First-principles data

Calculations on Mg8Pd2Si in C2/m with DFT-r2SCAN yield a perceptual lightness L* of 87, a CIE a* of -1, a colour coordinate b* of 0.00 and a CIE 1976 a,b chroma of 1.